Calculated properties

According to hybrid DFT (HSE06), RhCuAl2 [P4/mmm] has a density of states N(E) averaged over approximately E_F ± 0.2 eV of 0.288 states/eV per atom, an avg. Fermi velocity v_F of 8.693 10⁵ m/s, a Hill shear modulus of 63.08 GPa, a Hill Young's modulus E_H of 168.2 GPa, a ν_H of 0.333 and a polycrystalline P-wave velocity of 6.026 km/s. At the SevenNet-l3i5 (machine-learned potential) level, Y2PtO2 [I4/mmm] shows a bulk modulus B_0 of 74 GPa. According to optB86b-vdW, AlInGa₄P₄Sb₂ [P1] (remark: doubtful) has a hole effective mass (harmonic mean over directions) of 0.145 m₀. At the rVV10 level, Ti2SnSSe5 [P3m1] (on the lattice of Hf2SnSSe5) (remark: doubtful: the gap is so narrow that the bands may be crossed or inverted) shows a calculated min. direct gap of 0.142 eV. At the DFT (r2SCAN) level, InAgSSe [R3̄m] (remark: doubtful) shows a hole effective mass (harmonic mean over directions) of 0.727 m₀. At the LAK level, Li₂MgGa [Fm3̄m] shows an average volume per atom of 16.5 Å3/atom. At the DFT (PBEsol) level, Mg₂CuSn [F4̄3m] (on the lattice of Li2CuSn) shows an average nearest-neighbor distance of 2.691 Å and a ⟨d⟩ from the Mg site to its 8 NNs of 2.691 Å. At the DFT-LDA level, KRbMg₂Bi₂ [P4mm] shows a formation energy of -0.57 eV atom⁻¹. According to DFT-LDA, MgPbS2 [P63mc] has an average volume per atom of 24.3 Å3/atom. According to DFT (r2SCAN), IrPdCuGa [F4̄3m] (at 10 GPa) has a density of states N(E) averaged over approximately E_F ± 0.2 eV of 0.321 states/eV per atom and an avg. Fermi velocity v_F of 6.105 10⁵ m/s. At the DFT (r2SCAN) level, AlB₅Sb₅As [Pm] shows a lowest Γ-point phonon frequency excluding acoustic modes (imaginary reported as negative) of 77.55 cm⁻¹. At the optB88-vdW level, IrPtCu [P4/nmm] shows an average volume per atom of 14.1 Å3/atom. According to hybrid DFT (HSE06), MgHgF4 [P4/mmm] has a crystallographic density D_x of 6.803 g/cm³, an average nearest-neighbor distance of 2.231 Å, a lattice constant a of 3.678 Å, a lattice parameter c of 5.430 Å and a ⟨d⟩ from the Mg site to its 8 NNs of 2.202 Å. At the DFT (PBEsol) level, NaLiSc₂Se₄ [I4̄] shows a single-crystal elastic constant C13 of 27.46 GPa, a single-crystal elastic constant C33 of 27.65 GPa, a single-crystal elastic constant C44 of 9.51 GPa, a ν_H of 0.408, a polycrystalline P-wave velocity of 3.344 km/s and a transverse elastic wave velocity in the polycrystal of 1.318 km/s. At the DFT (r2SCAN) level, ReFe₂Ni [P4/mmm] (at 2.5 GPa) shows a density of states N(E) averaged over approximately E_F ± 0.2 eV of 1.188 states/eV per atom, an avg. Fermi velocity v_F of 2.774 10⁵ m/s, a spin polarization near E_F of 39.96 % and a maximum spin magnetic moment on a single atom of 2.209 Bohr magnetons. According to SCAN+rVV10, ZrTiS6 [Pm] has an average volume per atom of 19.8 Å3/atom.